CoCu4Pt3 in P-1, #2
functional: HISS
density of electronic states g(E) within roughly 0.4 eV on either side of the Fermi level: 0.238 states/eV per atom
spin polarisation near the Fermi level: -4.11 %
maximum local spin moment: 2.391 μB

Hf3Te2 in I4/mmm, #139, Pb replacing Hf (13-fold site), 1/15 substitution
functional: rVV10
density of electronic states g(E) within roughly 0.4 eV on either side of the Fermi level: 0.587 states/eV per atom

ordered Cd0.8Zn0.2Se0.2Te0.8 in I-4m2, #119, neutral Te-on-Cd antisite defect (next to 2 Se and 2 Te), 30-atom supercell
functional: r²SCAN
total spin magnetic moment of the cell: 2 μB
maximum local spin moment: 0.678 μB

HfTaCrN3 in C2/m
functional: PBEsol
calculated band-gap energy: 0.00 eV

Al6InN8Y in Pm, #6, neutral Al vacancy defect (site 2 of 6), 32-atom supercell
functional: TASK
total spin magnetic moment of the cell: 3 μB
maximum local spin moment: 0.562 μB

BRh2 in Pnma, #62, (010) facet, 5.7 Å thick film
functional: r²SCAN
avg. NN distance rNN: 2.067 angstrom
film thickness (nucleus to nucleus): 4.183 angstrom
minimum nearest-neighbour distance: 2.043 angstrom

Mn3Pd7 in C2/m, #12, (100) facet, 6.8 Å thick film
functional: PBEsol
remark: not the ground state
avg. NN distance rNN: 2.619 angstrom
film thickness (nucleus to nucleus): 5.255 angstrom
minimum nearest-neighbour distance: 2.580 angstrom

Ca2BeN2 in I4/mmm
functional: PBEsol
calculated largest gap near EF: 1.004 eV
calculated HOMO-LUMO energy gap ΔEHL: 1.004 eV